Formula	System	Method	Remark	Energy of the hydroxyl pair with respect to the undissociated molecule [eV]
one absorbed water molecule (undissociated or split into a hydroxyl pair) in amorphous InGaZnO4 prepared at a cooling rate of 270 K/ps	at a site beside a void where it rests at charge 0 as two hydroxyls, with O bonded to Zn at 2.12 Å, In at 2.20 Å, In at 2.26 Å, and O bonded to Zn at 1.92 Å, In at 2.10 Å	HSE06	a learned potential made the glass; not checked against measurements, and a related check on crystals missed; one site in one model; includes a lasting rearrangement of the glass	-0.97